DFT results

[HSE06] Be₂Sn₂P₃Bi [C2, monoclinic]: calculated energy gap = 0.69 eV
[r2SCAN] Ga4BAs5 [R3m], -0.5% uniaxial strain along [11-20]: calculated energy gap = 0.20 eV